Compound & Space group & System & Theory & Remark & Result \\
\hline
reconstructed fluorinated rutile TiO$_2$(110) bearing terminal and bridging F, with 3.5 O/nm² each substituted by 2 F & - & 1.15 nm² slab cell & r²SCAN+rVV10 & a rebuilt layer, which a real surface needn't reach; sensitive to the slab's thickness & mean Bader charge before the modification (lifted surface Ti bonded to 2 F of the added atoms) 2.39 e; mean Bader charge after the modification (lifted surface Ti bonded to 2 F of the added atoms) 2.45 e; mean length of the intact back bonds to F, O before the modification (lifted surface Ti bonded to 2 F of the added atoms) 1.984 Å; mean length of the intact back bonds to F, O after the modification (lifted surface Ti bonded to 2 F of the added atoms) 1.923 Å \\
perovskite-type SrHfO$_3$ in which zinc replaces 1 of the hafnium atoms and lanthanum replaces 2 of the strontium atoms in 8 formula units & - & lowest-energy config. found, stress = 0, SG P1, pseudocubic a ≤ b ≤ c, single domain, 0 K, const. strain & DFT (PBEsol) & the same calculation in r2SCAN+rVV10 missed its lab check & lowest principal static permittivity 28.4; middle principal static permittivity 28.8; highest principal static permittivity 31.4 \\
clean rutile SnO$_2$(110) slab & - & ordered monolayer of the sulfonic acid C18H38O3S (R-SO3H → RSO3* + H*, R = octadecyl, H* on a surface anion), 4.66 molecules/nm², 2 per cell & r²SCAN+rVV10 on rev-vdW-DF2 geometries & this kind of calculation missed its lab check; sensitive to the slab's thickness; such changes were mostly too negative; not every molecule is bonded to the surface & change in work function on coating (the step in the vacuum level, with no band bending) -1.25 eV \\
HfSiO$_4$ & I4$_1$/amd & interstitial nickel (Ni$_\text{i}$) diffusion, path: the lowest for long-range travel along one line, charge 0 & HSE06 hybrid DFT & not checked against measurements & migration barrier 0.15 eV; migration volume (positive if pressure raises the barrier) 0.0 Å³; slope of the migration barrier with tensile biaxial strain in the (001) plane -18 meV/%; slope of the migration barrier with tensile strain under uniaxial stress along [100] (minimum over orientations) -9 meV/%; slope of the migration barrier with tensile strain under uniaxial stress along [100] (maximum over orientations) -8 meV/% \\
Si & Fd-3m & Te on Si's site at the perfect 60° dislocation, Burgers vector 1/2⟨110⟩, line along ⟨110⟩, glide plane (111), core structure: glide set, with a 5/7 ring and its core atoms paired along the line, one defect per 15.4 Å of line & HSE06 on r²SCAN geometries & the same calculation in r2SCAN missed its lab check & binding energy to the dislocation (positive if they attract, Fermi level at mid-gap, charge +1 at the core and +2 in the bulk) 0.80 eV; binding energy to the dislocation (positive if they attract, charge +2) 0.43 eV; binding energy to the dislocation (positive if they attract, charge +1) 0.99 eV; binding energy to the dislocation (positive if they attract, charge 0) 1.30 eV \\
aluminum nitride AlN & - & Hf$_\text{Al}$–Va$_\text{N}$ pair, charge +1, spin 1/2, about Cs symmetry, nucleus: Al with 3 N at 1.88 to 1.91 Å, 3.01 Å from the atom with the most spin, mean of 2 alike & HSE06 hybrid DFT & - & quadrupole coupling eQVzz/h of ²⁷Al 7.62 MHz; field-gradient asymmetry η 0.71; net spin on the atom (in its Voronoi cell) 0.151 electrons; net s spin on the atom (in its PAW sphere) 0.016 electrons; net p spin on the atom (in its PAW sphere) 0.031 electrons; net d spin on the atom (in its PAW sphere) 0.006 electrons \\
a single Re adatom on Ti(0001) & - & unreacted with the surface & DFT (PBEsol) & the same calculation in r2SCAN+rVV10 missed its lab check; includes a change of the slab's own moment; the program warned about an electronic state; the slab's magnetism may be an artefact & binding energy against the free atom (positive if bound) 7.46 eV \\
ferroelectric o-phase (Pca21) Hf$_{0.5}$Zr$_{0.5}$O$_2$ (001) layer between two grounded Mo (110) contacts & - & 8 cation planes thick, ordered alloy, bcc Mo strained to fit the film, abrupt single-domain model, polarization counted from cubic fluorite, with Sc in place of all the outermost cations and 1/2 O removed for each outermost cation at its top interface, polarized toward the top interface, at the interface that the polarization points away from & r²SCAN+rVV10 & not checked against measurements; the film became distorted at an interface & distance from the film's outermost cations to the electrode's first plane 2.76 Å; buckling of the electrode's first plane 0.28 Å; Bader charge of the nearer half of the electrode 2.93 e/nm²; mean Bader charge of the film's outermost O -1.25 e; greatest height of the film's O beyond its outermost cations 1.46 Å \\
the reaction Ru(C2H5)Cp(CO)2* → Ru(C2H5)Cp(CO)* + CO* on Ru(0001) precovered with 3.1 C2H5 per nm² & - & 1.59 nm² cell & harmonic transition-state theory on rev-vdW-DF2 & this method missed its lab check on clean surfaces' barriers; the barrier may be too high, as the path starts above the reactants' lowest state; any barrier to entering the layer is left out; may be too fast, as any rise to the separated fragments isn't counted & log10 of the reaction probability per collision from the gas (300 °C, if the layer doesn't block it) 0.0 \\
titanium carbide TiC & Fm$\bar{3}$m & N$_\text{i}$, host C forced off its site and replaced there by N, exposed to 1 bar N$_2$ gas, compound formation suppressed & RPBE on rescaled r²SCAN geometries & not checked against measurements; the lowest interstitial has a host atom off its site, which may take a high barrier to reach; in the undisturbed crystal it would dissolve less, bind to vacancies much more strongly and perhaps move faster & log10 of the solubility in N atoms per host atom (100 °C) -22.5; log10 of the solubility in N atoms per host atom (400 °C) -14.0; log10 of the solubility in N atoms per host atom (800 °C) -10.0 \\
HfO$_2$ (amorphous) on WS$_2$ (monolayer) & - & O atom (bonded to 2 Hf at 1.93 to 1.96 Å with an angle of 139°; 3.7 Å from the defect's centre; 6.6 Å into the amorphous HfO2 from the other interface) at an O vacancy (charge 0; 6.2 Å into the amorphous HfO2 from the interface) in a stack & PBEsol ΔSCF on HSE06+D3(BJ) geometries & atoms' shifts narrowly missed their lab check; one small model of the interface & core-level O 1s binding-energy shift (relative to the mean line inside the amorphous HfO2 without the defect) -0.58 eV; initial-state part of the O 1s shift (relative to the mean line inside the amorphous HfO2 without the defect) -0.52 eV; final-state (screening) part of the O 1s shift (relative to the mean line inside the amorphous HfO2 without the defect) -0.06 eV \\
magnesium oxide MgO & - & Va$_\text{Mg}$-mediated Ca$_\text{Mg}$ diffusion, path: the lowest for long-range travel, charge -2 & HSE06 hybrid DFT & not checked against measurements & lowest principal value of the saddle's elastic dipole less the ground state's orientation average (positive if it expands the crystal) -6.8 eV; middle principal value of the saddle's elastic dipole less the ground state's orientation average (positive if it expands the crystal) -3.5 eV; highest principal value of the saddle's elastic dipole less the ground state's orientation average (positive if it expands the crystal) 19.8 eV \\
interstitial Au in amorphous W$_{36}$Si$_{14}$N$_{50}$ & - & optimized from starting points in the largest free-volume pockets, avg. over sites & r2SCAN meta-GGA & a learned potential made the glass & Bader charge of Au (at rest) -0.21 e; Bader volume of Au (at rest) 22.8 Å³; magnetic moment of Au (at rest) 0 μB; distance from Au to its nearest atom (at rest) 2.26 Å \\
HfZrO4 & Pc & F on O's site next to N on O's site, polar orthorhombic phase, Hf and Zr in alternate (001) planes, charge -1, spin 1/2, on the O site with 1 Hf and 2 Zr at a mean 2.11 Å and the O site with 2 Hf and 2 Zr at a mean 2.19 Å, about C1 symmetry, nucleus: Hf with 7 O at 2.06 to 2.23 Å, 3.38 Å from the atom with the most spin & PBEsol on HSE06 geometries & - & net spin on the atom (in its Voronoi cell) 0.026 electrons \\
InN (P63mc) at a doping level of 2.0×10²¹ cm⁻³ (6.25% substitution of N by S) & - & periodically repeated neutral dopants, lattice constants fixed at the undoped r2SCAN values, no SOC & HSE06 on r²SCAN geometries & not checked against measurements & Fermi level above the conduction band edge 2.106 eV \\
Zr(CH3C(CH2)CH3)F3 adsorbed on Al-terminated D023-ZrAl3(110) & - & - & r²SCAN+rVV10//rev-vdW-DF2 & the same calculation in rev-vdW-DF2 missed its lab check & formation energy (against Zr(s), CH4(g), HF(g) and H2(g)) -4.33 eV \\
non-crystalline SiO$_2$ bearing 4.1 surface OH groups per nm² & - & reaction (O)2Ta(NMe2)3* + H2O → (O)2Ta(NMe2)2(OH)* + HNMe2 (co-reactant's ligand exchange; following O-H* + Ta(NMe2)5 → O-Ta(NMe2)4* + HNMe2 and then O-H* + O-Ta(NMe2)4* → (O)2Ta(NMe2)3* + HNMe2; the grafted Ta is bonded to two O of the surface), A$_{cell}$ = 1.45 nm² & transition-state theory on rev-vdW-DF2//r²SCAN+rVV10 & r2SCAN+rVV10 missed its lab check on barriers; a higher saddle may lie on the way; one patch of a glass that a learned potential made & log10 of the rate constant of crossing the barrier in s⁻¹ (from the adsorbed state, 300 °C) 8.0; log10 of the rate constant of crossing the barrier in s⁻¹ (from the adsorbed state, 400 °C) 8.6 \\
Cu in place of Al at the Al$_3$Sc(111)/SiC(111) (3C polytype, Si-terminated) coincidence interface & - & A = 1.16 nm² per solute, coincidence lattice of 4:13 surface meshes, azimuthal rotation 13.9°, SiC strained by 4.1% and 4.1% & RPBE & the same calculation in r2SCAN missed its lab check; an idealized interface, with no sites tried inside the SiC; the conductor would break within itself first & Rice-Wang change in the work of separation per solute atom (negative if embrittling) (solute on the Al3Sc fracture surface) 0.42 eV \\
adsorbed Hf(CH$_3$) reacting with adsorbed H to give adsorbed Hf and adsorbed CH$_4$ on Si-terminated HfSi(210) (axes b < c < a) & - & - & harmonic transition-state theory on rev-vdW-DF2 & this method missed its lab check on barriers; the saddle is only one stage's, and another may be higher; DFT didn't follow the whole path & log10 of the backward rate constant in s⁻¹ (300 °C, per site at unit coverages) 10.6 \\
pristine Pt(111) & - & ordered monolayer of the phosphonic acid C12H11O3P (R-PO(OH)2 → RPO3H* + ½ H2, R = biphenyl-4-yl), 4.28 molecules/nm², 2 per cell & rev-vdW-DF2 & this kind of calculation missed its lab check; such tilts were far too large & mean tilt of the tails from the surface normal 29 degrees \\
4H-SiC & P63mc & Ir on Si's site, 4H polytype, charge -1, spin 1, on the hexagonal site of Si, about Cs symmetry, nucleus: Si with 4 C at 1.85 to 1.90 Å, 3.11 Å from the atom with the most spin, mean of 2 alike & DD-PBE0 on HSE06 geometries & the ground state is unsure; the isotropic part lacks core polarization & isotropic ²⁹Si hyperfine coupling a -14.3 MHz; axial ²⁹Si hyperfine coupling b (A∥ = a + 2b) -0.67 MHz \\
monoclinic HfO2 & P21/c & Os on Hf's site, charge -3, spin 1/2, about C1 symmetry, nucleus: O with 1 Os at 2.01 Å and 3 Hf at 2.07 to 2.22 Å, 2.01 Å from the atom with the most spin & DD-PBE0 on HSE06 geometries & this charge is never the stable one; the sign means little, as η is near 1 & quadrupole coupling eQVzz/h of ¹⁷O 1.77 MHz \\
SiH$_2$I$_2$ adsorbed on a Ni/Si-terminated NiSi(111) slab already carrying 1.3 iPr-amd per nm² & - & 1.54 nm² cell, iPr-amd: N,N'-diisopropylacetamidinate & rev-vdW-DF2 & this method missed its lab check on clean surfaces; an adsorbed state may be short-lived & adsorption energy (negative if bound) -0.63 eV \\
amorphous In-Zn mixed oxide with a molar In-to-Zn ratio of 5:1 & - & In atom (bonded to 5 O; 3.07 Å from the defect) at interstitial H (charge -1; as a hydroxyl; nearest metals Zn at 2.5 Å, Zn at 2.7 Å, In at 2.8 Å, In at 2.8 Å and In at 2.9 Å) & HSE06 on r²SCAN geometries & such values missed their lab check, which had only other elements; a learned potential made the glass; it may ionize in a larger cell; metals trap two of the electrons, and in HSE06 such forms are almost never as stable as charge +1 & quadrupole coupling C_Q of ¹¹⁵In 219 MHz \\
B absorbed interstitially just under the (110) surface of W & - & most stable subsurface site within 2.15 Å of the surface, 1.8 B per nm² & BEEF-vdW on rescaled rev-vdW-DF2 geometries & the same calculation in rev-vdW-DF2 missed its lab check on pure metals & absorption energy (B taken from gaseous BH3 minus 3/2 H2, negative if exothermic) 0.16 eV; energy relative to B on the surface 1.20 eV \\
reaction CH$_3$CH$_2$OH* → CH$_3$CH$_2$O* + H* on Ir(111) precovered with 1.9 hfac per nm² & - & 1.61 nm² cell, hfac: hexafluoroacetylacetonate & optB88-vdW//rev-vdW-DF2 & the same calculation in rev-vdW-DF2 missed its lab check on clean surfaces' barriers; the clean surface's cell may differ in width & energy of the transition state less that on the clean surface, both relative to the gas -0.08 eV \\
the gas-phase abstraction AlCl3 + GeH3 → AlCl2 + GeH3Cl & - & - & transition-state theory with Eckart tunneling on ωB97M-V//ωB97X-D3(BJ) & - & log10 of the reaction probability per collision (100 °C, high-pressure limit) -15.3; log10 of the reaction probability per collision (200 °C, high-pressure limit) -12.7; log10 of the reaction probability per collision (300 °C, high-pressure limit) -11.1; log10 of the reaction probability per collision (400 °C, high-pressure limit) -9.9 \\
β-Si$_3$N$_4$(0001) with 6.0 Si-H and 6.0 NH per nm² & - & etch step (*N)2(*NH)SiH + HF(g) + HF(g) → (*N)2SiHF···*NH2 + HF(g) (HF adding across the Si-N back bond (to *NH), with a second HF as the proton's relay), A$_{cell}$ = 1.50 nm² & r²SCAN+rVV10 & - & length of the new Si-F bond in the product 1.68 Å; length of the new N-H bond in the product 1.02 Å \\
initially bare Si-Co-Si-trilayer-terminated CoSi$_2$(111) after adsorption of 24.6 O per nm² & - & removal of one surface atom as CoO(g), 1.10 nm² slab cell & rev-vdW-DF2//r²SCAN+rVV10 & not checked against measurements; a rebuilt layer, which a real surface needn't reach; an upper bound; the slab may be too thin & removal energy (at the easiest site found, with any ligands taken from the surface) 8.03 eV \\
fluorinated α-Al$_2$O$_3$ (0001) surface with an F coverage of 10.2 nm⁻² & - & ligand transfer F* + HCl → Cl* + HF, which hands Cl to a top Al atom (originally bonded to 2 O and 2 F), 1.37 nm² slab cell & ωB97M-V//r²SCAN+rVV10 & not checked against measurements; the starting site has a lower form & energy of the most strongly bound state found (relative to the separated reactants) -0.62 eV; reaction energy (from the most strongly bound state found to the separated products) 0.79 eV \\
H_i defect in amorphous In-Hf oxide, cation ratio In:Hf = 5:1 & - & 155-atom supercell, sample 4 & HISS & a learned potential made the glass; not checked against measurements & transition level below conduction band (+1/-1, between each charge's most stable site, counting only the hydride at -1) -0.61 eV; transition level below conduction band (+1/-1, between each charge's most stable site) 0.01 eV \\
reaction Al(CH3CH(CH2)CH3)3(g) + 1/4 [CuCl]4(g) → Cu(s) + Al(CH3CH(CH2)CH3)2Cl(g) + CH3C(CH2)CH3(g) + 1/2 H2(g) & - & - & optB88-vdW//rev-vdW-DF2 & this method missed its lab check, putting depositions too far uphill & electronic reaction energy -0.60 eV; reaction free energy with each gas at 1 bar (200 °C) -1.62 eV; reaction free energy with each gas at 1 bar (300 °C) -1.80 eV; reaction free energy with each gas at 1 bar (400 °C) -1.99 eV \\